First-principles data

Task: estimate the WC result for TiRuCo2Si5 [P3m1, no. 156].
Answer: density of states within about 0.2 eV of the Fermi level 0.290 states/eV per atom

Task: estimate the RPA@r2SCAN result for AuZn2Pd [P4/mmm, no. 123] (remark: doubtful: it includes the strain energy of another functional's geometry).
Answer: formation energy -0.43 eV/atom

Task: estimate the LDA result for Rh7Ni2 [P-31m, no. 162].
Answer: density of states within about 0.2 eV of the Fermi level 1.757 states/eV per atom and largest spin moment on one atom 0.000 μB

Q: What does PBEsol give for LaFeCuAl5 [Imm2, no. 44]?
A: The density of states within about 0.2 eV of the Fermi level is 0.502 states/eV per atom.